Formula; Case; Functional; Shortest bond from adsorbate Rh to surface Rh [Å]; Shortest bond from adsorbate O to surface Rh [Å]; Shortest bond from adsorbate C to surface Rh [Å]; Longest Rh-C bond length within the adsorbate [Å]; Longest C-C bond length within the adsorbate [Å]; Longest Rh-O bond length within the adsorbate [Å]
Rh(C2H4)2(C5H7O2) on CH3-precovered Rh(211) (5.6 CH3 per nm²); 1.78 nm² cell, acac: acetylacetonate; rev-vdW-DF2; 3.03; 2.15; 2.21; 2.15; 1.51; 2.15